Computed values

| formula | space group | functional | result |
|---|---|---|---|
| strontium gadolinium copper selenide SrGdCuSe3 | No. 62 | r2SCAN+rVV10 | absolute value of the nuclear quadrupole coupling constant of gadolinium 40.5 MHz; highest Gd NQR frequency 21.0 MHz; EFG V_zz (Cu) -1.00 ×10²¹ V/m²; copper electric field gradient (EFG) asymmetry parameter 0.64; absolute value of the nuclear quadrupole coupling constant of copper 5.30 MHz; highest Cu NQR frequency 2.82 MHz |
| gold bismuth antimonide Au3Bi2Sb2 | No. 12 | r2SCAN+rVV10 | absolute value of the nuclear quadrupole coupling constant of antimony 119 MHz; highest Sb NQR frequency 35.5 MHz |
| Zr2Ni2SnSb | I-42d | r²SCAN | absolute value of the nuclear quadrupole coupling constant of antimony 17.1 MHz; highest Sb NQR frequency 5.14 MHz |
| barium manganese germanide BaMn2Ge2 | No. 139 | r²SCAN | absolute value of the nuclear quadrupole coupling constant of manganese 10.6 MHz; highest Mn NQR frequency 3.17 MHz; EFG V_zz (Ge) 14.4 ×10²¹ V/m²; germanium electric field gradient (EFG) asymmetry parameter 0.00; absolute value of the nuclear quadrupole coupling constant of germanium 68.1 MHz; highest Ge NQR frequency 11.4 MHz |
| intermetallic La8NiCu2 | No. 12 | r²SCAN | absolute value of the nuclear quadrupole coupling constant of copper 12.8 MHz; highest Cu NQR frequency 6.54 MHz |
| CaBiTiO5 | P21/c | r²SCAN | absolute value of the nuclear quadrupole coupling constant of bismuth 183 MHz; highest Bi NQR frequency 30.2 MHz; EFG V_zz (Ti) 3.81 ×10²¹ V/m²; titanium electric field gradient (EFG) asymmetry parameter 0.52; absolute value of the nuclear quadrupole coupling constant of titanium 22.7 MHz; highest Ti NQR frequency 4.74 MHz |
| intermetallic Nb2Ni3Cu | No. 194 | r²SCAN | absolute value of the nuclear quadrupole coupling constant of nickel 3.58 MHz; highest Ni NQR frequency 1.81 MHz; EFG V_zz (Cu) -2.87 ×10²¹ V/m²; copper electric field gradient (EFG) asymmetry parameter 0.00; absolute value of the nuclear quadrupole coupling constant of copper 15.3 MHz; highest Cu NQR frequency 7.65 MHz |
| intermetallic Ca2NiGa | No. 160 | r2SCAN+rVV10 | absolute value of the nuclear quadrupole coupling constant of gallium 40.0 MHz; highest Ga NQR frequency 20.0 MHz |
| intermetallic LiSrGa | No. 139 | r²SCAN | absolute value of the nuclear quadrupole coupling constant of strontium 12.9 MHz; highest Sr NQR frequency 2.15 MHz; EFG V_zz (Ga) -3.29 ×10²¹ V/m²; gallium electric field gradient (EFG) asymmetry parameter 0.00; absolute value of the nuclear quadrupole coupling constant of gallium 13.6 MHz; highest Ga NQR frequency 6.81 MHz |
| intermetallic Ti2Mn3Ga | No. 194 | r²SCAN | absolute value of the nuclear quadrupole coupling constant of manganese 25.2 MHz; highest Mn NQR frequency 7.08 MHz; EFG V_zz (Ga) -5.15 ×10²¹ V/m²; gallium electric field gradient (EFG) asymmetry parameter 0.10; absolute value of the nuclear quadrupole coupling constant of gallium 21.3 MHz; highest Ga NQR frequency 10.7 MHz |
| intermetallic NbPdPt | No. 44 | r²SCAN | absolute value of the nuclear quadrupole coupling constant of palladium 64.2 MHz; highest Pd NQR frequency 18.7 MHz |
| intermetallic HfPt5Al | No. 123 | r²SCAN | absolute value of the nuclear quadrupole coupling constant of aluminum 0.725 MHz; highest Al NQR frequency 0.218 MHz |